compound  space group  method  remark  ΔH_mix relative to Pb₂Sn₄S₄TeSe (Cm) and Ge₂Sn₄S₄TeSe (Cm) [meV/atom]
Ge3 Pb1 S8 Se2 Sn8 Te2  Cm  PET-MAD-S 1.6 (machine-learned potential)  doubtful: the cell and its end members may not have kept one structure  -0.972